DFT results

Ru<sub>7</sub>Nb<sub>4</sub>Ta<sub>3</sub> [#99], (001)-plane biaxial strain: +1.5% by DFT-PBE => average DOS within approximately ±0.4 eV of the Fermi level 0.980 states/eV per atom, direction-averaged in-plane stress σ<sub>ip</sub> (positive for tension) 3.642 GPa